Computed values

NbMoAlC (P63mc), neutral Al vacancy, 32-atom cell, from the pure elements by hybrid DFT (HSE06) (remark: doubtful: it includes the strain energy of another functional's geometry) -> formation enthalpy 2.78 eV